DFT results

We ran r2SCAN on HSE06 geometries on the F–F complex (F(N)–F(N)) in α-GaN (charge +1, spin 1/2, about C1 symmetry, nucleus: Ga with 3 N at 1.95 to 1.99 Å, with the most spin) (remark: this charge is never the stable one; the isotropic part lacks core polarization; in a test radical the isotropic part was over 25% off the all-electron value) and found that its gallium-69 contact hyperfine constant is 1110 MHz and its Ga-69 dipolar hyperfine constant A_dip (A∥ = A_iso + 2A_dip) is 49.4 MHz.